{"formula": "PdFe", "sg": "Pm-3m", "xc": "DFT (PBEsol)", "remark": "not the ground state; without LO-TO splitting", "top zone-centre optical mode [cm^-1]": 180}